Within LAK on r²SCAN geometries, an O atom (bonded to 1 In and 2 Ga; to 2 In and 2 Ga without the defect; 2.44 Å from the defect) at an O vacancy holding two H (charge +2; as one H on metal and a hydroxyl; the missing O was bonded to 1 In and 3 Ga; nearest metals Ga at 1.9 Å, Ga at 2.2 Å, Ga at 2.3 Å, In at 2.5 Å and Ga at 3.6 Å) in amorphous InGaO_x (In/Ga = 1/5) (remark: such values missed their lab check; a learned potential made the glass) is found to have a ¹⁷O C_Q of 3.08 MHz.

Within LAK on r²SCAN geometries, an O atom (bonded to 3 In and 1 Zn; 3.24 Å from the defect) at an O vacancy holding one H (charge +1; as H on metal; the missing O was bonded to 1 In and 3 Zn; nearest metals Zn at 2.0 Å, Zn at 2.1 Å, Zn at 2.4 Å, In at 2.5 Å and In at 3.0 Å) in amorphous In-Ga-Zn oxide (In:Ga:Zn = 3:1:1) (remark: such values missed their lab check; a learned potential made the glass) is found to have a ¹⁷O C_Q of -1.95 MHz.

An O atom (bonded to 2 In, 1 Ga and 1 Zn at 1.89 to 2.43 Å) in amorphous InGaZnO4 generated with a cooling rate of 3 K/ps (non-defective cell, melt-quench realization 2) was studied in HSE06 on r²SCAN geometries (remark: such values missed their lab check; a learned potential made the glass), where its ¹⁷O C_Q equals 2.84 MHz.

Within LAK on r²SCAN geometries, an O atom (bonded to 2 In and 1 Ga; 3.85 Å from the defect) at interstitial H (charge -1; as a hydroxyl; nearest metals In at 2.4 Å, In at 2.5 Å, In at 2.6 Å, In at 2.9 Å and In at 3.1 Å) in amorphous In-Ga-Zn-O (In:Ga:Zn = 10:1:1) (remark: such values missed their lab check; a learned potential made the glass; it may ionize in a larger cell; metals trap two of the electrons, and in HSE06 such forms are almost never as stable as charge +1) is found to have a ¹⁷O C_Q of 5.11 MHz.

Within DFT-r2SCAN, an O atom (bonded to 2 In and 2 Zn; 3.98 Å from the defect) at an O vacancy holding one H (charge +1; as H on metal; the missing O was bonded to 3 In and 1 Zn; nearest metals Zn at 1.9 Å, In at 2.2 Å, In at 2.6 Å, In at 2.7 Å and Zn at 2.7 Å) in amorphous InZnO_x (In/Zn = 1/1) (remark: such values missed their lab check; a learned potential made the glass) is found to have a ¹⁷O C_Q of 2.87 MHz and an electric field gradient asymmetry parameter of 0.17.

Within DFT-r2SCAN, an O atom (bonded to 3 In and 1 Ga at 1.92 to 2.33 Å) in amorphous InGaO_x (In/Ga = 3/1) (non-defective cell, melt-quench realization 1) (remark: such values missed their lab check; a learned potential made the glass) is found to have a ¹⁷O C_Q of 0.97 MHz and an electric field gradient asymmetry parameter of 0.65.

Within LAK on r²SCAN geometries, an O atom (bonded to 1 Ga and 2 Zn; 2.69 Å from the defect) at an O vacancy holding one H (charge +1; as H on metal; the missing O was bonded to 1 Ga and 2 Zn; nearest metals Ga at 1.8 Å, Zn at 1.9 Å, Zn at 2.3 Å, Zn at 2.6 Å and Ga at 3.3 Å) in amorphous In-Ga-Zn-O (In:Ga:Zn = 1:3:6) (remark: such values missed their lab check; a learned potential made the glass) is found to have a ¹⁷O C_Q of 3.58 MHz.

Within HSE06 on r²SCAN geometries, an O atom (bonded to 1 In and 2 Ga; 2.58 Å from the defect) at interstitial H (charge +1; as a hydroxyl; nearest metals Ga at 2.5 Å, In at 2.5 Å, In at 2.6 Å, Ga at 2.7 Å and In at 2.8 Å) in amorphous In-Ga-Zn-O (In:Ga:Zn = 4:2:3) (remark: such values missed their lab check; a learned potential made the glass) is found to have a ¹⁷O C_Q of 4.94 MHz.

Within HSE06 on r²SCAN geometries, an O atom (bonded to 2 Ga and 1 Zn; 3.39 Å from the defect) at interstitial H (charge -1; as H on metal; nearest metals Zn at 1.6 Å, In at 2.1 Å, Ga at 2.4 Å, Ga at 3.1 Å and Ga at 3.2 Å) in amorphous In-Ga-Zn-O (In:Ga:Zn = 1:3:2) (remark: such values missed their lab check; a learned potential made the glass; usually not the lowest form at this charge; includes a lasting rearrangement of the glass) is found to have a ¹⁷O C_Q of 5.96 MHz.

Within LAK on r²SCAN geometries, an O atom (bonded to 3 Zn; to 4 Zn without the defect; 3.97 Å from the defect) at an O vacancy holding one H (charge -1; as H on metal; the missing O was bonded to 1 Ga and 3 Zn; nearest metals Zn at 1.5 Å, Zn at 1.6 Å, Zn at 1.8 Å, Zn at 2.0 Å and Zn at 3.3 Å) in amorphous Ga-Zn oxide (Ga:Zn = 1:2) (remark: such values missed their lab check; a learned potential made the glass; metals trap two of the electrons, and in HSE06 such forms are almost never as stable as charge +1) is found to have a ¹⁷O C_Q of 3.98 MHz.

An O atom (of a hydroxyl; neighbours In at 2.21 Å (which has 6 O), In at 2.33 Å (6 O), In at 2.44 Å (5 O); H at 1.005 Å; 1.01 Å from the defect) at interstitial H (charge +1; as a hydroxyl; nearest metals In at 2.5 Å, In at 2.6 Å, In at 2.7 Å, In at 2.7 Å and In at 3.0 Å) in amorphous In-Ga-Zn-O (In:Ga:Zn = 5:1:3) was studied in DFT-r2SCAN (remark: such values missed their lab check; a learned potential made the glass), where its ¹⁷O C_Q equals -3.75 MHz and its electric field gradient asymmetry parameter equals 0.47.

An O atom (bonded to 4 In; 2.53 Å from the defect) at interstitial H (charge -1; as a hydroxyl; nearest metals In at 2.5 Å, In at 2.5 Å, In at 2.6 Å, In at 2.8 Å and In at 2.8 Å) in non-crystalline In2O3 was studied in DFT-r2SCAN (remark: such values missed their lab check; a learned potential made the glass; it may ionize in a larger cell; metals trap two of the electrons, and in HSE06 such forms are almost never as stable as charge +1; includes a lasting rearrangement of the glass), where its ¹⁷O C_Q equals 1.65 MHz and its electric field gradient asymmetry parameter equals 0.88.

An O atom (bonded to 2 In and 1 Ga at 1.82 to 2.18 Å) in amorphous In-Ga-Zn-O (In:Ga:Zn = 3:1:2) (non-defective cell, melt-quench realization 5) was studied in HSE06 on r²SCAN geometries (remark: such values missed their lab check; a learned potential made the glass), where its ¹⁷O C_Q equals 5.45 MHz.

An O atom (bonded to 4 Zn; 3.51 Å from the defect) at an O vacancy (charge +2; the missing O was bonded to 1 Ga and 3 Zn; nearest metals Zn at 2.1 Å, Zn at 2.2 Å, Zn at 2.3 Å, Ga at 2.4 Å and Zn at 3.5 Å) in amorphous GaZnO_x (Ga/Zn = 1/5) was studied in HSE06 on r²SCAN geometries (remark: such values missed their lab check; a learned potential made the glass; includes a lasting rearrangement of the glass), where its ¹⁷O C_Q equals -2.94 MHz.

An O atom (bonded to 2 In and 2 Zn; 3.15 Å from the defect) at an O vacancy holding one H (charge -1; as H on metal; the missing O was bonded to 2 In and 2 Zn; nearest metals Zn at 1.6 Å, In at 1.9 Å, Zn at 2.3 Å, In at 2.8 Å and Zn at 3.5 Å) in amorphous In-Ga-Zn-O (In:Ga:Zn = 1:1:2) was studied in DFT-r2SCAN (remark: such values missed their lab check; a learned potential made the glass; metals trap two of the electrons, and in HSE06 such forms are almost never as stable as charge +1), where its ¹⁷O C_Q equals 1.51 MHz and its electric field gradient asymmetry parameter equals 0.84.

An O atom (bonded to 2 Ga and 1 Zn; 3.50 Å from the defect) at an O vacancy (charge +2; the missing O was bonded to 1 In and 2 Ga; nearest metals In at 1.8 Å, Ga at 2.1 Å, Ga at 2.9 Å, Zn at 3.2 Å and Ga at 3.3 Å) in amorphous In-Ga-Zn-O (In:Ga:Zn = 1:2:1) was studied in DFT-r2SCAN (remark: such values missed their lab check; a learned potential made the glass), where its ¹⁷O C_Q equals -2.60 MHz and its electric field gradient asymmetry parameter equals 0.68.

Within DFT-r2SCAN, an O atom (bonded to 3 Ga; 3.51 Å from the defect) at interstitial H (charge +1; as a hydroxyl; nearest metals Ga at 2.4 Å, Zn at 2.4 Å, Ga at 2.6 Å, Ga at 3.1 Å and Ga at 3.2 Å) in amorphous GaZnO_x (Ga/Zn = 5/1) (remark: such values missed their lab check; a learned potential made the glass) is found to have a ¹⁷O C_Q of 5.24 MHz and an electric field gradient asymmetry parameter of 0.38.

An O atom (bonded to 3 In and 1 Zn; 3.10 Å from the defect) at an O vacancy (charge +2; the missing O was bonded to 2 Ga and 1 Zn; nearest metals Zn at 2.1 Å, Ga at 2.3 Å, Ga at 2.8 Å, Zn at 3.1 Å and In at 3.1 Å) in amorphous In-Ga-Zn oxide (In:Ga:Zn = 2:1:2) was studied in DFT-r2SCAN (remark: such values missed their lab check; a learned potential made the glass), where its ¹⁷O C_Q equals 3.16 MHz and its electric field gradient asymmetry parameter equals 0.21.

Within DFT-r2SCAN, an O atom (bonded to 1 In and 2 Ga; 3.37 Å from the defect) at an O vacancy (charge +2; the missing O was bonded to 2 Ga and 1 Zn; nearest metals Zn at 1.6 Å, Ga at 2.4 Å, Ga at 2.7 Å, Zn at 3.5 Å and Ga at 3.5 Å) in amorphous In-Ga-Zn-O (In:Ga:Zn = 2:3:1) (remark: such values missed their lab check; a learned potential made the glass) is found to have a ¹⁷O C_Q of 4.27 MHz and an electric field gradient asymmetry parameter of 0.71.

An O atom (bonded to 4 Zn; 2.99 Å from the defect) at an O vacancy holding one H (charge +1; as H on metal; the missing O was bonded to 4 Zn; nearest metals Zn at 1.9 Å, Zn at 2.0 Å, Zn at 2.0 Å, Zn at 2.8 Å and Zn at 3.1 Å) in amorphous InZnO_x (In/Zn = 1/5) was studied in DFT-r2SCAN (remark: such values missed their lab check; a learned potential made the glass), where its ¹⁷O C_Q equals 2.37 MHz and its electric field gradient asymmetry parameter equals 0.89.

Within DFT-r2SCAN, an O atom (bonded to 2 Ga and 1 Zn; 3.21 Å from the defect) at interstitial H (charge +1; as a hydroxyl; nearest metals Ga at 2.4 Å, Ga at 2.4 Å, Ga at 2.9 Å, Ga at 3.1 Å and Ga at 3.7 Å) in amorphous GaZnO_x (Ga/Zn = 1/1) (remark: such values missed their lab check; a learned potential made the glass) is found to have a ¹⁷O C_Q of 6.15 MHz and an electric field gradient asymmetry parameter of 0.39.

An O atom (bonded to 3 Ga; 3.65 Å from the defect) at an O vacancy (charge +2; the missing O was bonded to 3 In and 1 Ga; nearest metals In at 2.1 Å, Ga at 2.1 Å, In at 2.4 Å, In at 2.7 Å and Ga at 3.1 Å) in amorphous InGaO_x (In/Ga = 2/1) was studied in DFT-r2SCAN (remark: such values missed their lab check; a learned potential made the glass), where its ¹⁷O C_Q equals 5.84 MHz and its electric field gradient asymmetry parameter equals 0.75.

Within HSE06 on r²SCAN geometries, an O atom (bonded to 2 In and 1 Ga; 3.98 Å from the defect) at interstitial H (charge +1; as a hydroxyl; nearest metals Ga at 2.4 Å, In at 2.5 Å, Ga at 2.6 Å, In at 2.7 Å and Ga at 2.8 Å) in amorphous In-Ga oxide (In:Ga = 1:2) (remark: such values missed their lab check; a learned potential made the glass) is found to have a ¹⁷O C_Q of 5.60 MHz.

Within HSE06 on r²SCAN geometries, an O atom (bonded to 2 In, 1 Ga and 1 Zn at 1.95 to 2.33 Å) in amorphous In-Ga-Zn-O (In:Ga:Zn = 5:1:6) (non-defective cell, melt-quench realization 2) (remark: such values missed their lab check; a learned potential made the glass) is found to have a ¹⁷O C_Q of -1.15 MHz.

Within HSE06 on r²SCAN geometries, an O atom (bonded to 1 Ga and 2 Zn; to 1 Ga and 3 Zn without the defect; 2.58 Å from the defect) at interstitial H (charge +1; as a hydroxyl; nearest metals Ga at 2.4 Å, Ga at 2.5 Å, Zn at 2.8 Å, Zn at 2.9 Å and Zn at 3.3 Å) in amorphous GaZnO_x (Ga/Zn = 2/1) (remark: such values missed their lab check; a learned potential made the glass; includes a lasting rearrangement of the glass) is found to have a ¹⁷O C_Q of 5.13 MHz.

Within HSE06 on r²SCAN geometries, an O atom (bonded to 3 Ga at 1.85 to 1.88 Å) in non-crystalline Ga2O3 (non-defective cell, melt-quench realization 2) (remark: such values missed their lab check; a learned potential made the glass) is found to have a ¹⁷O C_Q of 5.77 MHz.

An O atom (bonded to 1 In and 3 Zn; 3.42 Å from the defect) at an O vacancy (charge +2; the missing O was bonded to 2 In and 2 Zn; nearest metals In at 2.2 Å, Zn at 2.5 Å, Zn at 2.5 Å, In at 2.7 Å and In at 3.2 Å) in amorphous InZnO_x (In/Zn = 1/3) was studied in DFT-r2SCAN (remark: such values missed their lab check; a learned potential made the glass), where its ¹⁷O C_Q equals 4.15 MHz and its electric field gradient asymmetry parameter equals 0.26.